Simulation summary

| crystal | system | method | effective coordination number (ECN) of Nd | mean bond length of neodymium atoms [Å] | effective coordination number (ECN) of Hf | mean bond length of hafnium atoms [Å] | effective coordination number (ECN) of O | mean bond length of oxygen atoms [Å] |
|---|---|---|---|---|---|---|---|---|
| antipolar o-HfO2 (Pbca) with 6.25% Nd cation substitution compensated by 1.56% vacancies on the O sublattice | in-plane lattice fixed to the polar phase's (111) plane at 0% biaxial strain, most stable orientation of this phase, one Hf30Nd2O63 special quasirandom structure | r2SCAN+rVV10 | 6.5 | 2.342 | 6.7 | 2.132 | 3.4 | 2.137 |